Computed values

the aqueous cleavage of the Si-O bond of Si(OH)3-OSi(OH)3 (a cluster model of SiO2) by F⁻ with NH4⁺ (3 further explicit waters, etchant at 1 mol/L, its parts already together, associative path) was studied in ωB97M-V/SMD//B3LYP-D4 (remark: this method missed its lab check), where its Gibbs energy barrier at 25 °C (largest rise from the reactants or any minimum reached first) equals 46.9 kJ/mol and its log10 of the Eyring rate per bond in s⁻¹ (25 °C, 1 mol/L of preassociated etchant) equals 4.6.

the gas-phase reaction SnF4(thf) → SnF4 + THF (thf: tetrahydrofuran) was studied in a collision-limit estimate on CCSD(T)//PBE0-D3(BJ) (remark: not checked against measurements), where its log10 of an upper bound on the high-pressure rate constant in s⁻¹ (200 °C) equals 6.6, its log10 of an upper bound on the high-pressure rate constant in s⁻¹ (300 °C) equals 8.5 and its log10 of an upper bound on the high-pressure rate constant in s⁻¹ (400 °C) equals 9.9.

An O atom (neighbours Ga at 1.83 Å (which has 4 O), Zn at 1.94 Å (4 O), In at 2.14 Å (5 O); H at 2.25 Å; 2.25 Å from the defect) at interstitial H (charge 0; as H on metal; nearest metals Zn at 1.7 Å, Ga at 2.1 Å, Zn at 2.8 Å, Ga at 3.2 Å and In at 3.4 Å) in InGaZnO4 quenched into the amorphous state at 3 K ps⁻¹ was studied in HSE06 on r2SCAN geometries (remark: a learned potential made the glass; this form is never the stable one in HSE06), where its isotropic ¹⁷O hyperfine coupling equals -75.0 MHz, its principal ¹⁷O hyperfine value (smallest in size) equals -52.0 MHz, its principal ¹⁷O hyperfine value (middle in size) equals -52.0 MHz and its principal ¹⁷O hyperfine value (largest in size) equals -122 MHz.

an added Na atom in a-SiCN:H (H content 21 at.%) (q = +1 e, averaged over the simulation cells) was studied in r2SCAN+rVV10 on r2SCAN geometries (remark: not checked against measurements; the glass is a bond-switching model; the guest binds to a flaw of the glass in some cells), where its barrier to migrate 10 Å from its lowest site equals 1.68 eV.

The reaction Si-O + H2 → Si-H + H-O of one molecule with one Si-O bond in amorphous SiO2 (OH/Si = 1/6, modeled as Si36O75H6) (site selected as typical, Si–O distance 1.61 Å, first shell of 4 O for the attacked Si and 2 Si for the leaving O, Si–O–Si = 134°) was studied in r2SCAN+rVV10 (remark: not checked against measurements; the glass is a bond-switching model), where its energy of the molecule beside the bond before it reacts (relative to the free gas and the empty glass) equals -0.09 eV.

Within r2SCAN, wurtzite-structure AlN containing 12.5 at.% zinc and 12.5 at.% germanium relative to total cations (σ = 0, single SQS configuration, Al36Zn6Ge6N48) (remark: the same calculation in r2SCAN+rVV10 missed its lab check) is found to have an electromechanical coupling kt² of 4.0 %.

The Si-Cl complex formed by replacing two Cu atoms with one Si and one Cl in Cu [Fm-3m, no. 225] (108-site supercell, pair separation 3.75 Å, lattice-site separation 3.57 Å, 4 common host neighbors) was studied in RPBE on rescaled r2SCAN geometries (remark: the same calculation in r2SCAN missed its lab check on indium's pairs in Cu and Ag), where its binding energy (positive if they attract) equals 0.074 eV.

Within LC-ωPBE-D3(BJ)/SMD//B3LYP-D4 with no outer waters, the aqueous conversion of [Zr(H3SiO4)(OH)(H2O)6]²⁺ (dodecahedral, singlet, ligand bound by 1 O, protonated at O ×3) to [Zr(H3SiO4)(OH)(H2O)4]²⁺ (octahedral, singlet, ligand bound by 1 O, protonated at O ×3) (balanced by liquid water; ligand, in any protonation state: silicate) (remark: not checked against measurements) is found to have a standard Gibbs energy change at 25 °C of -18.2 kJ/mol.

The reaction Hf(NMe2)4 → C8H23HfN4* + H* (by C-H scission, on the surface's metal atoms; Hf(NMe2)4 = tetrakis(dimethylamido)hafnium) at a full inhibitor layer of pyridine (bound by pyridine → C5H4N* + ½ H2; 4.5 per nm²), less one molecule per cell, on pristine TiN(100) (1.78 nm² surface unit cell) was studied in rev-vdW-DF2//r2SCAN+rVV10 (remark: not checked against measurements), where its reaction energy (from the separated reactants to the adsorbed products) equals 1.75 eV.

the surface reaction CHNH2(a) → CNH2(a) + H(a) on the Si termination of HfSi(210) (unit cell axes b < c < a) was studied in RPBE//rev-vdW-DF2 (remark: not checked against measurements), where its reaction energy (each species adsorbed separately) equals 0.51 eV.

Within LDA, TiO2 (anatase, 8 f.u.) with V on 2 of the Ti sites and N on 2 of the O sites (lowest-energy arrangement identified, zero stress, space group P21, ideal anatase setting with a ≤ b, monodomain, clamped (constant-strain) response at 0 K) (remark: the same calculation in r2SCAN+rVV10 missed its lab check; the cell is polar, so this may be a frozen ferroelectric's response) is found to have a lowest principal static permittivity of 26.8, a middle principal static permittivity of 42.0 and a highest principal static permittivity of 48.2.

The etch step (*N)2(*NH)SiF + HF(g) → (*N)2SiF2···*NH2 (HF adding across the Si-N back bond (to *NH), with a neighbouring group of the surface as the proton's relay) on β-Si3N4(0001) with 6.0 OH and 6.0 NH per nm² (1.50 nm² cell) was studied in r2SCAN+rVV10 (remark: the surface is metastable, as it has a lower form), where its change in the cell's outward dipole (with the products adsorbed, from the surface before the step) equals 0.31 e Å.

Within HSE06-D3(BJ)//r2SCAN+rVV10 with a CCSD(T) cluster correction, the etch step (*Si)GeBr3 → *SiBr + GeBr2(g) (GeBr2 leaving) on (111) surface of silicon with one H atop every top-layer Si atom (surface unit cell of 1.15 nm²) (remark: not checked against measurements) is found to have a reaction energy (to the adsorbed products, before desorption) of 0.41 eV.

an S vacancy with added 2 F near the interface of amorphous SiO2 on monolayer MoS2 (1.5 Å from interface 1, on the MoS2 monolayer side) was studied in HSE06+D3(BJ) (remark: one site in one model; the defect moves or rebonds away from this site; includes a wider rearrangement of the stack; not checked against measurements), where its binding energy (positive if bound) relative to 2 free F atoms (Fermi level at mid-gap of monolayer MoS2) equals 7.14 eV.

the gas-phase DEA channel HfF2(NH3) + e⁻ → HfF2⁻ + NH3 was studied in CCSD(T)//ωB97X-D3(BJ) (remark: not checked against measurements; the spin-orbit correction may lower a closed shell slightly too much), where its thermochemical threshold energy at 0 K equals 0.08 eV.

Within transition-state theory on rev-vdW-DF2//r2SCAN+rVV10 (no better than guessing on published processes), the initial uptake of bis(ethylcyclopentadienyl)ruthenium after the inhibitor acetylacetone (enol) (100 Pa; a layer with a one-molecule gap in each cell wherever it stays) on clean W(110) vs. SiOCH modelled as methylated a-SiO2 with 2.8 Si-CH3/nm² and 1.4 OH/nm² (P_prec = 10 Pa) (remark: this method missed its lab check on sticking probabilities; first steps on ideal surfaces, not a film's selectivity; one patch of a glass that a learned potential made; the slab may have a lower form; this approach missed its lab check on selectivity; uptake on SiOCH may be too high; uptake on W(110) may be too high) is found to have a log10 of the uptake rate on W(110) over that on SiOCH (250 °C) of 17.8 and a log10 of the uptake rate on W(110) over that on SiOCH (350 °C) of 15.0.

The mean line of the regular O atoms 3 to 5.5 Å from the metal in the amorphous HfO2 in a stack of W(110)/a-HfO2/W(110) (+6.2 O/nm²) was studied in r2SCAN ΔSCF (remark: one small model of the interface; the stack has a lower, rebuilt form; the oxide's binding energies are probably too high), where its core-level O 1s binding energy (from the Fermi level, calibrated to one measured line) equals 531.19 eV.

the interface between hcp Ti(0001) and bcc Mo(110) (bottom-up layer order, 14:15 surface-cell ratio, up to 0.7% applied strain, close-packed rows parallel) was studied in r2SCAN (remark: an idealized interface), where its interlayer spacing (between the lower Ti and the upper Mo) equals 2.24 Å and its shortest Ti-Mo distance (between the lower Ti and the upper Mo) equals 2.66 Å.

Within r2SCAN ΔSCF on r2SCAN+rVV10 geometries, an F atom (bonded to H, and to Hf of the surface; donating an H bond to O) of intact adsorbed HF on hydroxyl-covered monoclinic HfO2(-111) with OH densities of 2.3 nm⁻² (terminal) and 2.3 nm⁻² (bridging) (coverage 0.76 × 10¹⁴ cm⁻²) (remark: its lab check passed, but had no case like this; at best metastable, as a reacted form is lower) is found to have a core-level F 1s binding energy (from the vacuum level of the adsorbate-free surface, calibrated to one measured line) of 691.72 eV.

Interstitial Pt in Pt2Si [I4/mmm] was studied in r2SCAN + defect scattering theory (remark: not checked against measurements; may depend on the cell's size; spin-orbit coupling would change it), where its residual resistivity in the dilute limit (averaged over directions) equals 14.3 μΩ cm per at.%, its residual resistivity in the dilute limit (along a) equals 16.4 μΩ cm per at.% and its residual resistivity in the dilute limit (along c) equals 10.1 μΩ cm per at.%.

A neutral In atom on Si's site in H-covered Si(110) (1.25 nm² cell) was studied in HSE06-D3(BJ)//r2SCAN+rVV10 (remark: its k-points omit Γ, so the gap may be too wide), where its calculated gap of the thin slab with its surface states (with In in the top atomic layer, without that site's H) equals 1.85 eV, its highest occupied level of the slab (with In in the top atomic layer, without that site's H, relative to vacuum) equals -5.12 eV and its lowest unoccupied level of the slab (with In in the top atomic layer, without that site's H, relative to vacuum) equals -3.27 eV.

Within DD-PBE0 on HSE06 geometries, a missing O atom in Si2N2O [Cmc21, no. 36] (charge -1, spin 1/2, about C1 symmetry, nucleus: N with 3 Si at 1.71 to 1.84 Å, 1.84 Å from the atom with the most spin) is found to have an isotropic ¹⁴N hyperfine coupling a of 29.4 MHz, an axial ¹⁴N hyperfine coupling b (A∥ = a + 2b) of 1.24 MHz, a quadrupole coupling eQVzz/h of ¹⁴N of -2.30 MHz and a net spin on the atom (in its Voronoi cell) of 0.041 electrons.

β-SrSi2 [I41/amd] (r2SCAN structure) was studied in r2SCAN + spin-orbit coupling + Boltzmann transport with a constant relaxation time (remark: the same calculation in r2SCAN missed its lab check on Hall coefficients for a constant mean free path; a component's sign depends on the scattering that is assumed), where its ordinary weak-field Hall coefficient at 295 K (negative if electron-like) (field along a) equals 3.68 ×10⁻¹⁰ m³/C, its ordinary weak-field Hall coefficient at 295 K (negative if electron-like) (field along c) equals 0.152 ×10⁻¹⁰ m³/C and its ordinary weak-field Hall coefficient at 295 K (negative if electron-like) (averaged over directions) equals 2.50 ×10⁻¹⁰ m³/C.

The ligand transfer F* + SiCl2(CH3)2 → Cl* + SiFCl(CH3)2, which hands Cl to a top Y atom (originally bonded to 8 F) on YF3(010) (1.66 nm² cell) was studied in r2SCAN+rVV10 (remark: not checked against measurements), where its adsorption energy before reaction (negative if bound) equals -0.61 eV, its reaction energy (from the separated reactants to the separated products) equals -0.35 eV, its reaction energy (from the separated reactants to the adsorbed products, before desorption) equals -1.11 eV and its desorption energy of the gaseous product equals 0.76 eV.